When Pt5 Rh1 Se12 (C2/m, no. 12) is calculated with r2SCAN+rVV10, the states at Fermi level with spin-orbit coupling is 0.20 per eV per atom. We ran r2SCAN+rVV10 on MnFeSb6 (C2/m) and found that its states at Fermi level with spin-orbit coupling is 0.01 per eV per atom. When Co2 Ir1 Pt3 (Cmmm, no. 65) is calculated with DFT-r2SCAN, the states at Fermi level with spin-orbit coupling is 0.84 per eV per atom and the cohesive energy with spin-orbit coupling is 5.22 eV/atom. We ran DFT-r2SCAN on Er3 Ga9 Pt2 (Immm, no. 71) and found that its states at Fermi level with spin-orbit coupling is 0.27 per eV per atom.